DFT results

rhombohedral Cl6K4Mg (R-3c) by r2SCAN+SOC → spin-orbit-induced spin splitting in the valence band 0.00 meV, spin-splitting coefficient αVB 0.00 eV Å, conduction-electron spin splitting 0.00 meV, spin-splitting parameter α of the conduction band 0.00 eV Å
orthorhombic O4S3Y4 (Amm2) by r2SCAN+SOC → spin-orbit-induced spin splitting in the valence band 0.00 meV, conduction-electron spin splitting 0.00 meV
aluminium phosphate-31 (R-3) by r2SCAN+SOC → spin-orbit-induced spin splitting in the valence band 0.00 meV, spin-splitting coefficient αVB 0.00 eV Å, conduction-electron spin splitting 0.00 meV, spin-splitting parameter α of the conduction band 0.00 eV Å
orthorhombic Be2F7H4Li2N (Pnma) by r2SCAN+SOC → spin-orbit-induced spin splitting in the valence band 0.00 meV, spin-splitting coefficient αVB 0.00 eV Å, conduction-electron spin splitting 0.00 meV, spin-splitting parameter α of the conduction band 0.00 eV Å